First-principles data

r2SCAN gives a Ga atom (bonded to 4 O; 3.76 Å from the defect) at an O vacancy (charge +2; the missing O was bonded to 1 Ga and 3 Zn; nearest metals Zn at 2.1 Å, Zn at 2.4 Å, Ga at 2.5 Å, Ga at 2.9 Å and Zn at 3.2 Å) in amorphous phase of In-Ga-Zn-O with 1:3:6 cation stoichiometry (remark: not checked against measurements; a learned potential made the glass; the structure isn't a minimum in HSE06; includes a lasting rearrangement of the glass; without the cell's charged background, about 0.2 eV higher per unit of positive charge; with the core hole its sign may differ) an initial-state Ga 1s binding-energy shift (relative to its element's mean in the defect-free film) of -0.34 eV and an initial-state Ga 1s binding-energy shift (relative to the same atom without the defect) of -0.15 eV.
r²SCAN-D4//PBE0-D3(BJ) gives the gas-phase reaction CuCp(NCMe) → CuCp + MeCN (NCMe: acetonitrile) (remark: this method missed its lab check) a bond dissociation enthalpy at 298 K of 188.6 kJ/mol.